Simulation summary

SCAN gives trigonal HfZrTiMnAl<sub>3</sub> (space group P3m1, no. 156) (remark: doubtful: it includes the strain energy of another functional's geometry) a formation energy of -0.37 eV/atom. PET-OMat-S (machine-learned potential) gives BaLaAuGa (space group F-43m) a formation energy of -0.51 eV/atom. rVV10 predicts that triclinic Se<sub>4</sub>I<sub>4</sub>BrCl<sub>3</sub> (space group P1, no. 1) has a formation energy of -0.34 eV/atom. rev-vdW-DF2 predicts that rhombohedral Sn<sub>3</sub>SeS<sub>5</sub> (space group R3, no. 146) (remark: doubtful: it includes the strain energy of another functional's geometry) has a formation energy of -0.50 eV/atom. HSE predicts that tetragonal Ca<sub>2</sub>RhLiN (space group P4/mmm, no. 123) has a formation energy of -0.42 eV/atom. r²SCAN+rVV10+SOC predicts that CdSn3TeSSe2 (space group Amm2, No. 38) (remark: doubtful: it includes the strain energy of another functional's geometry) has a formation energy of -0.42 eV/atom. GGA-PBEsol predicts that Ag2InGaSe4 (space group I-4) has a formation energy of -0.39 eV/atom. SevenNet-l3i5 (machine-learned potential) predicts that FeB-type HfSi (space group Pnma, no. 62) has a formation energy of -0.83 eV/atom. Experiment gives HfSi (Pnma) a formation enthalpy of -142.26 kJ/mol, or -0.73719 eV/atom. SevenNet-l3i5 (machine-learned potential) predicts that monoclinic KLa<sub>2</sub>RuO<sub>6</sub> (space group C2/m, no. 12) (remark: not the ground state) has a formation energy of -2.27 eV/atom. SG4 gives cubic ordered Mg<sub>0.5</sub>Cd<sub>0.5</sub>Cu (space group Fm-3m, no. 225) a formation energy of -0.04 eV/atom. LDA gives MoAs2 (space group C2/m) (started as C2/m) (remark: doubtful: it includes the strain energy of another functional's geometry) a formation energy of -0.31 eV/atom. MACE-MPA-0 (machine-learned potential) gives monoclinic CsHS (space group P2<sub>1</sub>/m, no. 11) a formation energy of -0.85 eV/atom. In the lab, CsHS (Pm-3m) shows a formation enthalpy of -0.9093 eV/atom. PET-OMat-S (machine-learned potential) gives SiNbC2 (space group I41/amd) a formation energy of 0.28 eV/atom. PET-OMAD-S (machine-learned potential) gives tetragonal Ga<sub>4</sub>SnSb<sub>2</sub>Se (space group I-42m, no. 121) a formation energy of -0.16 eV/atom. GGA-PBEsol gives tetragonal ordered CdS<sub>0.6</sub>Se<sub>0.4</sub> (space group I-4m2, no. 119) a formation energy of -0.61 eV/atom. optB88-vdW predicts that tetragonal VTiCN (space group I4<sub>1</sub>md, no. 109) (remark: doubtful: it includes the strain energy of another functional's geometry) has a formation energy of -1.20 eV/atom. r²SCAN+D3(BJ) gives monoclinic Hf<sub>2</sub>TiSe<sub>6</sub> (space group C2/m, no. 12) a formation energy of -1.45 eV/atom. GGA-PBEsol gives rhombohedral Ca<sub>2</sub>BiTaO<sub>6</sub> (space group R-3, no. 148) a formation energy of -2.60 eV/atom. LDA gives rhombohedral BaSr<sub>2</sub>Y<sub>4</sub>O<sub>9</sub> (space group R3, no. 146) (remark: doubtful: it includes the strain energy of another functional's geometry) a formation energy of -3.55 eV/atom. HSE gives SrAl2Sb2 (space group R-3m) (remark: doubtful: it includes the strain energy of another functional's geometry) a formation energy of -0.56 eV/atom. r²SCAN+rVV10 gives orthorhombic CaSeO<sub>4</sub> (space group Pmn2<sub>1</sub>, no. 31) (remark: doubtful: it includes the strain energy of another functional's geometry) a formation energy of -1.85 eV/atom. In the lab, CaSeO4 (phase not stated) shows a formation enthalpy of -1120 kJ/mol. r²SCAN predicts that SrOF (space group C2/m) has a formation energy of -3.16 eV/atom. optB88-vdW gives orthorhombic perovskite CaZrO<sub>3</sub> (remark: doubtful: it includes the strain energy of another functional's geometry) a formation energy of -3.80 eV/atom. Experimentally, CaZrO3 (Pnma) has a formation enthalpy of -1766.9 kJ/mol (298 K). SevenNet-l3i5 (machine-learned potential) gives tetragonal Co<sub>3</sub>RhSi<sub>8</sub> (space group P422, no. 89) a formation energy of -0.36 eV/atom.